First-principles data

crystal	space group	case	functional	median free path (heat carriers) [nm]	median speed (heat carriers) [km/s]	median lifetime (heat carriers) [ps]
iridium diphosphide	No. 14	temp. 300 K	r²SCAN	300	3.6	76